Calculated properties

[r²SCAN on r²SCAN+rVV10 geometries] Si(110), with one H on each top Si atom, Xe atom (no bond to the surface) of reacted XeF2 (split into Xe (with no bond to the surface) and 2 × F (on Si)), coverage 0.80 per nm² (remark: other products may be lower): net Bader charge of the xenon atom in the ground state = 0.01 e, q_Bader(Xe) with the core hole (hole charge included) = 0.97 e, adsorbate's uptake of Bader electrons in response to core ionisation (overstates the charge transfer) = 0.07
[r²SCAN+rVV10] hydrogenated amorphous silicon carbonitride (SiCN:H) with 21% H (modelled as Si46N32C26H28), one Xe atom, at one cell's lowest site, centred 2.35 Å from the nearest atom of the undisturbed glass, closest contact Xe to H 2.54 Å, at rest (remark: the glass is a bond-switching model): Bader charge on Xe = 0.03 e, largest single-atom displacement of the glass network = 0.35 Å, deformation energy of the glass = 0.19 eV
[r²SCAN on r²SCAN+rVV10 geometries] Cu(111) (clean surface), Xe atom (no bond to the surface) of reacted XeF2 (split into Xe (with no bond to the surface) and 2 × F (on Cu)), coverage 1.14 per nm² (remark: other products may be lower): net Bader charge of the xenon atom in the ground state = 0.04 e, q_Bader(Xe) with the core hole (hole charge included) = 0.85 e, adsorbate's uptake of Bader electrons in response to core ionisation (overstates the charge transfer) = 0.27
[r²SCAN+rVV10] organosilicate glass (SiCOH) with CH3/Si = 2/3 (Si27C18O45H54 model), one Xe atom, at one cell's bottleneck, centred 1.54 Å from the nearest atom of the undisturbed glass, closest contact Xe to H 2.90 Å, at the transition state (remark: the glass is a bond-switching model): Bader charge on Xe = 0.03 e, largest single-atom displacement of the glass network = 1.76 Å, deformation energy of the glass = 0.91 eV